Compound  Symmetry  System  Functional  Remark  Result
silicon (100) surface in the 2×1 reconstruction with one chlorine atom bonded to each dimer atom  -  surface Si atom (bonded to Cl and 2 Si, and to C of the adsorbate; 1.8 Å below the adsorbate-free surface's top heavy atom) beside reacted HCHO (inserted into a surface Si-Si bond), adsorbed at a surface density of 0.85 × 10¹⁴ per cm²  r2SCAN on r2SCAN+rVV10 geometries  other products may be lower  Bader charge on Si in the ground state 1.35 e; q_Bader(Si) with the core hole (hole charge included) 0.22 e
4H-SiC  P63mc  Ga on Si's site next to P on Si's site, 4H polytype, charge 0, on the Si site with 4 C at 1.89 to 1.90 Å and the Si site with 4 C at 1.88 to 1.89 Å  r2SCAN  -  mean Bader charge per atom for 3 Si atoms lying 4.1 Å from the defect center 2.77 e; Q_Si (Bader, single atom at r = 4.5 Å from the defect centre) 2.78 e
clean C54-TiSi2(001) slab  -  surface Si atom (bonded to 2 Si and 3 Ti, and to S of the adsorbate; 0.1 Å below the adsorbate-free surface's top heavy atom) beside adsorbed atomic S, adsorbed at a surface density of 0.64 × 10¹⁴ per cm²  r2SCAN on r2SCAN+rVV10 geometries  the thin slab distorts; the surface is metastable, as it has a lower form  Bader charge on Si in the ground state 0.02 e; q_Bader(Si) with the core hole (hole charge included) -0.70 e
Ir  Fm-3m  cleavage through a sheet of Si on Ir sites in the (111) plane, 3.91 Si per nm² or 1 per 4 primitive cells of the plane, neutral cell, cut between atomic planes 2.22 Å apart, with Si on the relaxed surface after cleaving  r2SCAN  -  Bader charge on Si 1.02 e; minimum Si-Ir distance 2.501 Å; z(Si) − z(topmost host atom) 0.00 Å
silanol-terminated α-quartz SiO2(0001) slab (geminal SiOH: 9.7 nm⁻²)  -  Si atom (bonded to 2 Cl, and to O of the surface) of intact adsorbed SiCl2, adsorbed at a surface density of 0.70 × 10¹⁴ per cm²  r2SCAN on r2SCAN+rVV10 geometries  -  Bader charge on Si in the ground state 1.53 e; q_Bader(Si) with the core hole (hole charge included) 1.49 e; increase in the adsorbate's Bader electron population with the core hole (an overestimate of the charge transfer) 0.25
bare β-Si3N4(10-10)  -  surface Si atom (bonded to 3 N, and to Cl of the adsorbate; 0.4 Å above the adsorbate-free surface's top heavy atom; Si-N 1.68 to 1.76 Å, Si-adsorbate Cl 2.05 Å) beside reacted SiCl4 (split into Cl2Si (on N) and 2 × Cl (on Si)), coverage 0.76 per nm²  r2SCAN on r2SCAN+rVV10 geometries  other products may be lower  Bader charge on Si in the ground state 3.04 e; q_Bader(Si) with the core hole (hole charge included) 2.87 e
Fe (elemental iron)  Im-3m  cleavage through a sheet of Si on Fe sites in the (100) plane, Γ_Si = 3.22 nm⁻² (1 per 4 primitive 2D cells), cell charge q = 0, cut between atomic planes spaced by 1.39 Å, post-cleavage state with Si on the geometry-optimized surface  PBEsol  -  Bader charge on Si -0.10 e; minimum Si-Fe distance 2.367 Å; z(Si) − z(topmost host atom) -0.06 Å; atomic magnetic moment of silicon 0.08 μB
HfSiO4  I41/amd  Si on Hf's site next to Si on Hf's site, charge -2  r2SCAN  -  Q_Si (Bader, single atom at r = 0.7 Å from the defect centre) 3.09 e; Q_O (Bader, single atom at r = 1.4 Å from the defect centre) -1.62 e; Q_O (Bader, single atom at r = 1.5 Å from the defect centre) -1.61 e; Q_Si (Bader, single atom at r = 2.1 Å from the defect centre) 1.83 e; Q_O (Bader, single atom at r = 2.3 Å from the defect centre) -1.58 e; Q_O (Bader, single atom at r = 2.4 Å from the defect centre) -1.61 e